First-principles data

Within r2SCAN+rVV10, the reaction O-H* + Si3H8 → O-SiH(SiH3)2* + H2 on methylated amorphous SiO2 as a model for SiOCH, with 2.8 Si–CH3 nm⁻² and 1.4 OH nm⁻² (lateral cell area: 1.45 nm²) (remark: one patch of a glass that a learned potential made; the slab may have a lower form) is found to have a length of the new Si-O bond in the product of 1.66 Å.